Computed values

1. amorphous HfO2 with 6.7 OH per 100 Å² of surface, reaction [C5H7O2]* + Hf(MeCp)2Me2 → Me* + [C5H7O2]Hf(MeCp)2Me* (Hf(MeCp)2Me2 = dimethylbis(methylcyclopentadienyl)hafnium) at a full inhibitor layer of acetylacetone (enol) (bound by Hacac + OH* → C5H7O2* + H2O; 3.3 per nm²), less one molecule per cell,, A = 1.19 nm² per cell: optB88-vdW//r2SCAN+rVV10 (remark: not checked against measurements; one patch of a glass that a learned potential made) reaction energy from the separated reactants to the adsorbed products 0.19 eV